DFT results

According to PBEsol0, cubic B7BrMn3O13 boracite (uud spin arrangement) has a magnetic moment of 0.21 μB/atom.

According to vdW-DF3-opt2, krypton (P6_3/mmc) has an elastic constant C13 of 1.85 GPa, an elastic constant C33 of 8.80 GPa, an elastic constant C44 of 2.01 GPa and a Poisson's ratio (Hill average) of 0.264.

At the DFT (LDA) level, Hf3Pt (Pm-3n) (lattice fixed to that of Ti3Pt) shows a density of states within about 0.2 eV of the Fermi level of 0.910 states/eV per atom.

According to DFT-PBEsol, Cs2InF5 (P4/mmm) has an electron effective mass of 0.62 m_e.

At the rSCAN level, Br6SbSnTl (P312) shows a volume of 38.2 Å³/atom.

At the DFT-r2SCAN level, O5PRu2 (I4_1/amd) shows a volume of 11.4 Å³/atom.

According to MACE-MPA-0 (machine-learned potential), In4Ga2AlAs7 (C2) (+0.8% biaxial strain in the (001) plane) has an energy relative to the unstrained cell of 0.903 meV/atom and a mean in-plane stress, positive in tension of 0.668 GPa.

At the DFT-PBEsol level, ordered Mg0.25Cd0.5Hg0.25S (P3m1) (lattice fixed to that of MgCd2HgSe4) shows a bulk modulus of 31 GPa.

According to DFT (LDA), 4H-zinc sulfide (initial symmetry P63mc) (remark: doubtful: it includes the strain energy of another functional's geometry) has an energy relative to the P3m1 structure of 1.18 meV/atom.

According to BEEF-vdW, CoMg2Sc2 (I4/mmm) (P = 8 GPa) has a magnetic moment of 0.13 μB/atom.

According to r2SCANh, ordered Na0.25Li0.75AuBr2 (R-3m) (+1.2% (0001) biaxial strain) has a calculated smallest direct gap of 3.934 eV.

According to rVV10, Mn2S8TiV (P-1) (P-1 ordering, 33% unlike pairs) (remark: doubtful) has a volume of 18.3 Å³/atom.

At the DFT (LDA) level, Cu2SnP2 (P-3m1) shows a density of states within about 0.2 eV of the Fermi level of 0.448 states/eV per atom.

At the mBJ level, AsBiGa4PSb (Pm) shows a calculated band gap of 0.21 eV.

According to HSE06+D3, C3H3BrN2Se3 (P2_1/m) has a density of 2.824 g/cm³, a mean distance to the nearest neighbour of 1.413 Å, a lattice constant b of 7.364 Å, a lattice constant c of 8.798 Å, a β of the conventional cell of 95.48 ° and a mean distance from the Se site to its first shell of neighbours of 1.862 Å.

According to rVV10, Co4FeMn3 (P4/mmm) has a density of states within about 0.2 eV of the Fermi level of 0.767 states/eV per atom, a spin polarisation near the Fermi level of 73.89 %, a shear modulus (Hill average) of 105.2 GPa, a Young's modulus (Hill average) of 267.2 GPa, an elastic constant C11 of 299.4 GPa and an elastic constant C12 of 141.5 GPa.